| Formula | System | Theory | Remark | Thermochemical threshold energy at 0 K [eV] |
|---|---|---|---|---|
| the gas-phase dissociative electron attachment e⁻ + SF4Cl → SF4 + Cl⁻ | - | ωB97M-V//ωB97X-D3(BJ) | not checked against measurements | -3.42 |
| gas-phase ion-pair formation e⁻ + Co(allyl)(CO)3 → Co(CO)3⁺ + allyl⁻ + e⁻ | - | ωB97M-V//ωB97X-D3(BJ) | not checked against measurements; far from the other functionals; the double hybrid and the other functionals disagree | 8.49 |
| CCl₃ + I⁺ + 2e⁻ channel in the electron ionization of gas-phase CCl₃I | - | CCSD(T)//ωB97X-D3(BJ) | - | 11.89 |
| loss of H⁻ from ZnHF on gas-phase electron attachment to leave neutral ZnF | - | ωB97M-V//ωB97X-D3(BJ) | not checked against measurements | 2.73 |
| gas-phase dissociative electron attachment e⁻ + EtCOMe → CH3C(O)CH2 + CH3⁻ | parent molecule: 2-butanone | r2SCAN-D4//ωB97X-D3(BJ) | not checked against measurements | 3.33 |
| the gas-phase dissociative electron attachment e⁻ + AlMe3(PH3) → AlMe2(PH3) + CH3⁻ | - | r2SCAN-D4//ωB97X-D3(BJ) | not checked against measurements | 3.31 |
| free-electron attachment to vapor-phase GaCl(OH₂) releasing one chlorine atom and leaving Ga(OH₂)⁻ as a loosely bound adduct of its fragments | - | CCSD(T)//ωB97X-D3(BJ) | not checked against measurements | 4.37 |
| loss of H⁻ from H₂NCH₂CH₂NH₂ on gas-phase electron attachment to leave neutral NH₂CHCH₂NH₂ | parent molecule: ethylenediamine | CCSD(T)//ωB97X-D3(BJ) | not checked against measurements | 3.14 |
| electron-impact cracking of CuF₂ gas to CuF⁺ + F + 2e⁻ | - | B2GP-PLYP-D3(BJ)//ωB97X-D3(BJ) | not checked against measurements | 14.25 |
| the gas-phase dissociative electron attachment e⁻ + ZnCpCl → ZnCp + Cl⁻ | - | B2GP-PLYP-D3(BJ)//ωB97X-D3(BJ) | not checked against measurements | 0.78 |
| dissociative electron attachment to gas-phase CaO yielding O⁻ and Ca | - | PBE0-D3(BJ)//ωB97X-D3(BJ) | not checked against measurements | 2.71 |
| dissociative electron ionisation of isolated SiH₃(SH) (products: SiH₃, SH⁺, 2 e⁻) | - | r2SCAN-D4//ωB97X-D3(BJ) | not checked against measurements | 13.93 |